Simulation summary

HSE06@PBE gives 2H-molybdenum ditelluride a calculated band gap of 1.06 eV. In the lab, it shows a band gap of 1.0 eV (2H, indirect, bulk). PW91 gives the Pb5Se3Te2 (100) surface in #12 (thickness t = 6.5 Å) an electron affinity of 4.25 eV. PBE predicts that Pt4GeSi in #12 has a density of states within about 0.2 eV of the Fermi level of 0.247 states/eV per atom. HSE06@PBE predicts that beta-tin nitride has a calculated band gap of 1.29 eV. Measurements on Sn3N4 (γ, spinel, Fd-3m) find a band gap of 1.6 eV (direct, approximate). vdW-DF-cx gives Ga replacing Zn (Ga_Zn) (next to 4 S) in Zn5S4Se in #82 (substitution level 1/15) (remark: doubtful: it includes the strain energy of another functional's geometry) a substitution energy of 1.50 eV. PBEsol gives a neutral P antisite on the In site (P_In) (site 2 of 3) in Al2In3P3As2 in #8 (supercell size: 30 atoms) a calculated gap between filled and empty levels of 0.363 eV. PBEsol gives the (0001) surface of α-quartz GeO2 in P3221 (9.5 Å film) an electron affinity of 4.72 eV. PBE predicts that the RuMoN2 (100) surface in #58 (thickness t = 4.9 Å) has a work function of 4.85 eV. PBE predicts that a (11-20)-oriented film of CuPt (roughly 10 Å in thickness, corresponding to a {110} face of the cubic parent) has a work function of 4.86 eV. PBE gives a neutral Nb vacancy (site 2 of 2) in Nb2MoReS8 in Pmm2 (24-atom cell, from the pure elements) (remark: doubtful: it includes the strain energy of another functional's geometry) a formation energy of 7.19 eV. PET-OMat-S (machine-learned potential) predicts that MoSn3O8 in #71 has a bulk modulus of 185 GPa. PET-OMat-S (machine-learned potential) gives In2AsBi in #99 (remark: doubtful: it includes the strain energy of another functional's geometry) a formation energy of 0.05 eV/atom. WC gives the (001) surface of Rh in Fm-3m (5.7 Å film) a density of states within about 0.2 eV of the Fermi level of 1.587 states/eV per atom. PBEsol gives the NbTiCN (110) surface in #123 (thickness t = 6.5 Å) a mean distance to the nearest neighbour of 2.102 Å, a distance between the film's outermost nuclei of 4.598 Å and a shortest distance between two atoms of 2.009 Å. r2SCAN+rVV10 predicts that As replacing S (As_S) (site 3 of 4) in Sb4S4BrI3 in #6 (substitution level 1/8) has a largest spin moment on one atom of 0.180 μB. HSE06@PBE predicts that the α-lithium aluminate (11-20) surface (thickness t = 8.5 Å) has an electron affinity of 2.04 eV. HSE06@PBE predicts that the BSbO4 (110) surface in #141 (thickness t = 8.9 Å) has an ionization energy of 9.50 eV. PBEsol predicts that Co2Fe3 in #69 has a lattice constant a of 2.793 Å, a lattice constant b of 3.977 Å, a lattice constant c of 19.76 Å, a density of 8.636 g/cm³, a mean distance to the nearest neighbour of 2.415 Å and a shortest distance between two atoms of 2.414 Å. LDA predicts that Mo replacing Ti (Mo_Ti) in NbTiC2 in #166 (substitution level 1/7) has a density of states within about 0.4 eV of the Fermi level of 0.342 states/eV per atom. LDA predicts that the GaAuTe2 (11-20) surface in #156 (thickness t = 4.4 Å) has an electron affinity of 4.14 eV. PBEsol predicts that Os2Sc in #194 has a density of states within about 0.4 eV of the Fermi level of 0.890 states/eV per atom. PBE predicts that F replacing O (F_O) (next to 2 Ti) in TiSiN2O in #8 (dopant: F, 16.7%) has a calculated widest gap near the Fermi level of 2.067 eV and a calculated gap between filled and empty levels of 0.000 eV. PBEsol gives N replacing O (N_O) (4-fold site) in RuHfSr2O6 in #87 (dopant: N, 8.33%) a density of states within about 0.4 eV of the Fermi level of 0.360 states/eV per atom, a spin polarisation near the Fermi level of -34.30 %, a net spin moment of the cell of 1.244 μB and a largest spin moment on one atom of 1.351 μB. LDA gives ZnCd4MgSe5S in #6 a mean distance from Se to its 4 nearest neighbours of 2.563 Å and a mean distance from S to its 4 nearest neighbours of 2.481 Å. vdW-DF-C09 predicts that FeB-type MnB in Pnma has a net magnetic moment of 0.83 μB/atom. When MnB (Pnma) is measured, the saturation moment per atom is 0.96 μB (0 K). LDA predicts that a neutral vacant Ta site (Va_Ta) (site 1 of 2) in Ta3CaSr2O9 in #123 (supercell size: 30 atoms) has a density of states within about 0.4 eV of the Fermi level of 0.074 states/eV per atom. PBEsol gives the Cd2P3Cl (001) surface in #15 (thickness t = 11.3 Å) an ionization energy of 5.17 eV. RPBE gives the Cu5Ni (100) surface in #12 (thickness t = 18.4 Å) a density of states within about 0.2 eV of the Fermi level of 0.466 states/eV per atom. PBEsol gives the (11-20) surface of wurtzite AlP in P63mc (7.7 Å film) a mean distance to the nearest neighbour of 2.324 Å, a distance between the film's outermost nuclei of 6.151 Å and a shortest distance between two atoms of 2.302 Å. HSE06@PBE predicts that the tantalum pentoxide (010) surface in #65 (thickness t = 19.5 Å) has an electron affinity of 3.98 eV. Experimentally, Ta2O5 (phase not stated) has an electron affinity of 3.3 eV. PW91 predicts that the In3PAsSb (010) surface in #8 (thickness t = 8.7 Å) (remark: doubtful: it includes the strain energy of another functional's geometry) has a surface energy of 0.42 J/m2. PBE predicts that a 2D sheet of Mo2HfS6 has a density of states within about 0.4 eV of the Fermi level of 0.453 states/eV per atom.